First-principles data

formula	space group	theory	E(VB) − E(VB−1) [eV]
monoclinic RbSi₃BO₈	#5	r²SCAN	0.12